r2SCAN gives ScGaO₃ (P6₃cm) a calculated direct gap E_g^dir of 4.00 eV. r2SCAN+rVV10 gives SbAsSe3 (P21/c) a net magnetic moment μ of 0.00 μ_B/atom. Boltzmann equation in r2SCAN+rVV10 gives HgZnS2 (R3m) a r2SCAN BTE coherent share of κ_lat at 300 K of 7.40 %, a highest-to-lowest directional ratio of lattice thermal conductivity κ_l at 300 K obtained by solving the BTE with r2SCAN force constants of 2.07, a minimum principal component of κ_ph(300 K) from the BTE at the r²SCAN level of 0.88 W/m-K, a mean phonon Γ/ω at 300 K (r2SCAN BTE) of 5.52 % and a κ_l,avg (300 K, phonon BTE, r2SCAN) of 1.51 W/m-K. r2SCAN+rVV10 predicts that PrPd₂Sn₄ (Cmcm) (remark: 4f levels left out) has a calculated E_g of 0.00 eV. time-dependent LDA gives TiMoN2 (Pmmn) an energy loss at the strongest EEL peak by time-dependent density functional theory of 26.9 eV. strained cells' stresses (r2SCAN) predicts that Al₂SiTe (I4̄2d) has a longitudinal elastic modulus (AMSET input) of 102 GPa. r2SCAN+rVV10 predicts that KCdScTe₃ (Cmcm) has a ΔE_f of -1.12 eV/atom. r2SCAN gives ZrTi₂Ga₄ (I4/mmm) a ΔE_f of -0.58 eV/atom. Experiment gives Mg3Sb2 (P-3m1) a band gap of 0.82 eV (α, 298 K). HSE06 predicts that alpha-Mg₃Sb₂ has a calculated E_g of 0.62 eV. HSE06 predicts that Cu₂SiSe₃ (Cc) has a net magnetic moment μ of 0.00 μ_B/atom. r2SCAN+rVV10 predicts that RbBiO2 (C2/c) has a B_0 of 32 GPa. r2SCAN gives the (105) surface of ErRh2Si2 (I4/mmm) a surface formation energy of 1.84 J/m^2. r2SCAN+rVV10 predicts that K₂SeS₂ (Cmc2₁) has an atomic volume of 27.1 A^3/atom. HSE06 gives spinel Ni₂GeO₄ a cutoff MFP giving half of the total lattice thermal conductivity at 300 K by the BTE with the HSE06 hybrid functional of 188.6 nm and a Γ_4ph/Γ_total of heat-carrying modes (300 K, BTE, HSE06) of 3.4 %. optB88-vdW predicts that GaS (R3̄m) has a net magnetic moment μ of 0.00 μ_B/atom. r2SCAN+U predicts that Na₂FeF₅ (C2/c) has a ρ_calc of 3.08 g/cm3 and an energy above the lowest-energy combination of other phases of 11 meV per atom.